Computed values

- lanthanum-doped HfO₂/SiO₂ on (001) silicon, O atom (bonded to 2 Si at 1.63 to 1.64 Å with an angle of 142°; 3.8 Å from the defect's centre; 2.0 Å into the amorphous SiO2 from the SiO2/HfO2 interface nearest the channel's lower face) at a Si dangling bond (backed by two Si and one O) with added OH (charge 0; 0.7 Å into the amorphous SiO2 from the Si/SiO2 interface at the channel's lower face) in a stack: r2SCAN ΔSCF on HSE06 geometries (remark: atoms' shifts narrowly missed their lab check; one small model of the interface) O 1s CLS vs. the average BE in the interior of the defect-free a-SiO₂ layer atop the channel 0.00 eV
- monoclinic HfO2 (P21/c), Al on Hf's site next to Sr on Hf's site, charge -3, atom: O with 1 Al at 1.80 Å, 1 Hf at 2.01 Å and 1 Sr at 2.37 Å, 1.8 Å from the defect: r2SCAN ΔSCF (remark: such values missed their lab check) O 1s binding energy shift with respect to the corresponding site in the pristine bulk -1.47 eV, O 1s core-level binding energy shift relative to the average over O sites in the perfect crystal -1.72 eV, O 1s initial-state CLS vs. the equivalent site in defect-free bulk -1.67 eV, final-state contribution to the O 1s core-level shift relative to the same site in the perfect crystal 0.20 eV
- β-Ga₂O₃(2̄01) capped with amorphous Al₂O₃, O atom (bonded to 3 Ga at 1.87 to 1.99 Å; 2.9 Å from the defect's centre; 3.1 Å into the β-Ga2O3 from the interface) at an O vacancy (charge +2; 3.1 Å into the β-Ga2O3 from the interface) in a stack: PBEsol ΔSCF on HSE06 geometries (remark: atoms' shifts narrowly missed their lab check; one small model of the interface; the glass has partly ordered) change in the same atom's O 1s binding energy on introducing the defect 0.86 eV, initial-state component of the O 1s CLS vs. the same atom in the defect-free cell 0.91 eV, O 1s ΔBE, final-state part (with defect minus without, same atom) -0.05 eV
- amorphous Ga-Zn oxide (Ga:Zn = 2:1), O atom (neighbours Ga at 1.82 Å (which has 4 O), Zn at 1.87 Å (4 O), Zn at 2.02 Å (4 O); 3.33 Å from the defect) at an O vacancy holding one H (charge -1; as H on metal; the missing O was bonded to 3 Ga; nearest metals Ga at 1.2 Å, Ga at 1.8 Å, Ga at 2.8 Å, Ga at 2.9 Å and Zn at 3.5 Å): HSE06 ΔSCF on r2SCAN geometries (remark: not checked against measurements; a learned potential made the glass; metals trap two of the electrons; without the cell's charged background, about 0.2 eV higher per unit of positive charge) O 1s core-level shift (CLS) from the mean O binding energy in the pristine film -0.81 eV
- In-Ga-Zn oxide (amorphous, 1:3:2 metal atomic ratio), random atom, pristine: r2SCAN ΔSCF (remark: not checked against measurements; a learned potential made the glass) O 1s BE shift vs. the defect-free film's O mean (average of 64 sites) 0.00 eV, minimum ΔE_B(O 1s) over 64 sites, referenced to the mean for O in the defect-free film -0.83 eV, E_b(O 1s, highest of 64 sites) − E_b(O 1s, defect-free film mean) 0.94 eV, 1-standard-deviation spread of the O 1s XPS chemical shift over 64 sites 0.39 eV, chemical shift of the O 1s binding energy with respect to its average in the defect-free film, averaged over the 17 O atoms bound to 2 Ga and 1 Zn 0.18 eV, ΔE_B(O 1s) relative to the O average in the defect-free film (mean of the 7 sites coordinated to 3 Ga) 0.43 eV
- Mo(110)/m-HfO₂(010)/Mo(110) stack with 5.6 extra O atoms per nm², O atom (bonded to 3 Hf at 2.06 to 2.17 Å and 1 Mg at 2.28 Å; bonded to the added Mg; 4.4 Å into the monoclinic HfO2(010) from the electrode's outer plane) at Mg on Hf's site (3.2 Å into the monoclinic HfO2(010) from the electrode's outer plane) in a stack: PBEsol ΔSCF on r2SCAN geometries (remark: atoms' shifts narrowly missed their lab check; one small model of the interface; the shift's zero is unsure by a few tenths of an eV) O 1s core-level shift relative to the mean binding energy 3 to 5.5 Å from the metal in defect-free monoclinic HfO₂(010) -0.32 eV, initial-state term of ΔE_B(O 1s) relative to the mean E_B at 3–5.5 Å from the metal in defect-free monoclinic HfO₂(010) -0.48 eV, O 1s ΔBE, final-state part (ref. mean line 3–5.5 Å from the metal in defect-free m-HfO₂(010)) 0.16 eV
- In-Ga-Zn oxide (amorphous, 1:2:1 metal atomic ratio), O atom (of those within 4 Å) whose 1s level changes most at an O vacancy (charge +2): HSE06 ΔSCF on r2SCAN geometries (remark: not checked against measurements; a learned potential made the glass; without the cell's charged background, about 0.2 eV higher per unit of positive charge; some sites aren't minima in HSE06; some sites include a lasting rearrangement of the glass) O 1s BE shift vs. the defect-free film's O mean (average of 34 sites) 0.49 eV, minimum ΔE_B(O 1s) over 34 sites, referenced to the mean for O in the defect-free film -0.51 eV, E_b(O 1s, highest of 34 sites) − E_b(O 1s, defect-free film mean) 1.49 eV, chemical shift of the O 1s binding energy with respect to its average in the defect-free film, averaged over the 6 O atoms bound to 2 Ga and 1 Zn 0.59 eV, chemical shift of the O 1s binding energy with respect to its average in the defect-free film, averaged over the 3 O atoms bound to 2 Ga and 2 Zn 0.77 eV, ΔE_B(O 1s) relative to the O average in the defect-free film (mean of the 3 sites coordinated to 3 Ga) 0.86 eV
- amorphous Al₂O₃ on an amorphous InGaZn₄O₇ substrate, O atom (bonded to 2 Al at 1.85 to 1.98 Å and 2 Zn at 2.03 to 2.05 Å; 2.2 Å from the defect's centre; 0.3 Å into the amorphous Al2O3 from the interface) at an O vacancy (charge +2; 0.1 Å into the amorphous Al2O3 from the interface) in a stack: PBEsol ΔSCF on HSE06 geometries (remark: atoms' shifts narrowly missed their lab check; one small model of the interface; includes a wider rearrangement of the stack) change in the same atom's O 1s binding energy on introducing the defect 0.88 eV, initial-state component of the O 1s CLS vs. the same atom in the defect-free cell 0.94 eV, O 1s ΔBE, final-state part (with defect minus without, same atom) -0.06 eV